First-principles data

elementary step Al(CH3)3* → Al(CH3)2* + CH3* over the Al termination of Al3Ta(110) in the presence of preadsorbed iodine (5.7 atoms/nm²), in-plane cell area 1.4 nm² / harmonic transition-state theory on RPBE//rev-vdW-DF2 (remark: an adsorbed state may be short-lived; the layer rearranges into a higher form than its reference, and a lower one may exist; only an estimate, as no saddle converged) / log10 of the backward rate constant in s⁻¹ (300 °C, per site at unit coverages) 7.4
heavily iodine-doped In2O3 (Ia-3) with 4.17% oxygen-site substitution (1.9×10²¹ cm⁻³), regularly spaced neutral dopants, constrained to the pristine r2SCAN cell, no SO coupling / HSE06 on r2SCAN geometries (remark: not checked against measurements) / shift of the valence band edge on doping (aligned at the host's cores) -0.093 eV / spectral weight kept by the valence band edge 83 % / share of the valence band edge on I 7.3 % / shift of the conduction band edge on doping (aligned at the host's cores) -0.137 eV / spectral weight kept by the conduction band edge 91 % / share of the conduction band edge on I 2.9 %
O-decorated N vacancy near the interface of Al0.25Ga0.75N grown pseudomorphically on GaN(0001), 1.0 Å into the Al0.25Ga0.75N from interface 1, the Ga face, (0001), of GaN against Al0.25Ga0.75N / HISS (remark: one site in one model; not checked against measurements) / binding energy (positive if bound) relative to a free O atom (charge +1 before and after) 8.14 eV / binding energy (positive if bound) relative to a free O atom (Fermi level at the VBM of GaN) 6.33 eV / binding energy (positive if bound) relative to a free O atom (Fermi level at mid-gap of GaN) 8.14 eV / binding energy (positive if bound) relative to a free O atom (Fermi level at the CBM of GaN) 7.39 eV
4H-SiC (space group P63mc, No. 186), pair made of a Be-on-Si substitution and a Ti-on-Si substitution, hk configuration on Si sites, total magnetic moment 2 μ_B for q = 0 and 1 μ_B for q = -1 / HISS + one-dimensional multiphonon theory with HSE06 coupling (remark: the spin is unsure; from an extrapolated curve; near or past the s-wave limit, so it only shows fast capture; such values missed their lab check badly, and real capture can be far faster) / direct multiphonon capture cross-section at 300 K (hole capture at charge -1) 6.2e-13 cm²
α-GeSe (space group Pnma), Pd on Ge's site / HSE06 / emission width at 300 K (electron capture at charge 0) 0.26 eV
interstitial Mo inside the layer of free-standing monolayer MoSi2N4 / HSE06 / most stable charge with Fermi level in mid gap 0.00 e / highest stable charge 1 e / lowest stable charge 0.00 e
substitutional Mg at the Ga dangling-bond site (three N neighbours) near the interface between Si3N4 and the polar faces of Al0.25Ga0.75N, in Al0.25Ga0.75N, 0.6 Å from the metal-polar Al0.25Ga0.75N(0001)/Si3N4 interface (no. 1) / HSE06 (remark: one site in one model) / net spin moment (charge state -1) 1 μB / length of the Mg atom's shortest bond, to N (charge state -1) 2.045 Å / intrinsic atomic orbital (IAO) charge of the Mg atom (charge state -1) 1.58 e / largest Hirshfeld spin of one atom, on Si (charge state -1) 0.39 μB
GaAlSb2 (space group P-4m2), K on Ga's site, an ordered alloy, with the pure elements as reservoirs / HSE06 (remark: not checked against measurements) / formation energy with Fermi level in mid gap 2.58 eV / most stable charge with Fermi level in mid gap -2 e / formation energy with Fermi level at valence band top (charge 0) 2.59 eV / formation energy with Fermi level at valence band top (charge -1) 3.13 eV / formation energy with Fermi level at valence band top (charge -2) 3.67 eV
interstitial O near the interface of amorphous HfO2 on amorphous In2O3, 1.7 Å into the amorphous HfO2 from interface 2, bonded to 2 In + 1 O at charge +2, bonded to 2 Hf + 1 In at charge -2 / HSE06 (remark: one site in one model; not converged with the cell's size; its depth differs with its charge; this method missed its lab check) / effective correlation energy U (charge +1) -0.17 eV
interstitial O near the a-SiO2/a-InGaZnO4 interface, 5.7 Å into the amorphous InGaZnO4 from interface 1, bonded to 1 In + 1 O + 1 Zn at charge +2, bonded to 2 Ga + 1 In + 1 Zn at charge -2, Fermi level at the VBM of amorphous InGaZnO4, against O2 molecules / HSE06 (remark: one site in one model; its depth differs with its charge; not checked against measurements) / formation energy (charge +1) 0.17 eV
Al(CH3)3 adsorbed on Mo(110) precovered with 6.2 O per nm², 1.12 nm² cell / rev-vdW-DF2 (remark: an adsorbed state may be short-lived) / net Bader charge on the adsorbate -0.01 e / work function change on adsorption -0.48 eV / highest harmonic wavenumber of the adsorbate 3019 cm-1
α-Ga2O3 (R-3c) doped with W on 6.25% of the Ga sites (2.6×10²¹ cm⁻³), regularly spaced neutral dopants, constrained to the pristine r2SCAN cell, no SO coupling / LAK on r2SCAN geometries (remark: not checked against measurements) / computed mean energy of the majority-spin impurity band in the gap (above the valence band edge) 3.58 eV / computed bottom of the majority-spin impurity band in the gap (above the valence band edge) 3.51 eV / computed top of the majority-spin impurity band in the gap (above the valence band edge) 3.70 eV / filling of the majority-spin impurity band in the gap 100 % / share on W of the majority-spin impurity band in the gap 78 % / share on W's neighbors of the majority-spin impurity band in the gap 13 %
α-Ga2O3 (R-3c) doped with Nb on 3.12% of the Ga sites (1.3×10²¹ cm⁻³), regularly spaced neutral dopants, constrained to the pristine r2SCAN cell, no SO coupling / TASK on r2SCAN geometries (remark: not checked against measurements) / dopant scattering potential for electrons (rms matrix element times cell volume, between states 0.70 Å⁻¹ apart and 1.31 eV from the band edge) 45 eV Å³
ordered Hf0.5Zr0.5O2 (space group Pc, No. 7), Sb-on-Hf substitution, polar orthorhombic phase, Hf and Zr in alternate (001) planes, charge 0, spin 1/2, about C1 symmetry, nucleus: O with 2 Zr at 2.16 to 2.27 Å, 1 Sb at 2.17 Å and 1 Hf at 2.25 Å, 2.17 Å from the atom with the most spin / DD-PBE0 on HSE06 geometries (remark: this charge is never the stable one) / isotropic ¹⁷O hyperfine coupling a -77.1 MHz / axial ¹⁷O hyperfine coupling b (A∥ = a + 2b) -18.5 MHz / quadrupole coupling eQVzz/h of ¹⁷O -2.47 MHz / net spin on the atom (in its Voronoi cell) 0.117 electrons
W on Si's site near the interface of SiO2 on Si(001) (model 3), interface 2, depth 1.4 Å into a-SiO2, 4 oxygen neighbors / TASK (remark: one site in one model; includes a wider rearrangement of the stack; the same calculation in HSE06 missed its lab check) / effective correlation energy U (charge 0) 1.23 eV
a free-standing (010) film of 6 cation layers cut from non-polar orthorhombic (Pbcn) HfO2, indexed on a 4.9 × 5.7 × 5.2 Å cell, with 1 H2O taken up on each face per 25 Å² cell / r2SCAN+rVV10 (remark: not checked against measurements; it may have no barrier to the lower form; only metastable) / effective coordination number in cation layer 1 (counted from the surface, mean of both faces) 5.2 / effective coordination number in cation layer 2 (counted from the surface, mean of both faces) 5.8 / effective coordination number in cation layer 3 (counted from the surface, mean of both faces) 5.9